First-principles data

When a single interstitial Rh atom in a-MgSiO3 (charge state -1, ground-state site in each structural model, averaged over models) is calculated with r2SCAN (remark: this method missed its lab check; a learned potential made the glass), the distance from Rh to its nearest atom is 2.04 Å. When an extra Rh atom in amorphous SiO2 with one OH group to six Si (charge +3, mean over cells' lowest sites) is calculated with r2SCAN (remark: this method missed its lab check; the glass is a bond-switching model), the distance from Rh to its nearest atom is 1.91 Å. We ran r2SCAN on a single interstitial Rh atom in a-Al2SiO5 (charge state 0, ground-state site in each structural model, averaged over models) (remark: this method missed its lab check; a learned potential made the glass) and found that its distance from Rh to its nearest atom is 2.10 Å. We ran r2SCAN on a single interstitial Rh atom in a-As2Se3 (charge state +2, ground-state site in each structural model, averaged over models) (remark: this method missed its lab check; a learned potential made the glass; the guest binds to a flaw of the glass in some cells; charge or spin leaves the guest in some cells) and found that its distance from Rh to its nearest atom is 2.40 Å.